Computed values

Within DFT-r2SCAN, Sc4Zr2Sn3C3 (space group C2/c) is found to have an electrons per atom (filled shells, C 2p) of 3.4 and a band centre from the Fermi level (filled shells, C 2p) of -2.56 eV.

Within DFT-r2SCAN, Ag3In(IO3)6 (space group P-1) is found to have an electrons per atom (filled shells, Ag 4d) of 9.9, a band centre from the valence band top (filled shells, Ag 4d) of -1.26 eV, an electrons per atom (filled shells, In 5s) of 0.5, a band centre from the valence band top (filled shells, In 5s) of -6.86 eV, an electrons per atom (filled shells, In 5p) of 0.7 and a band centre from the valence band top (filled shells, In 5p) of -5.06 eV.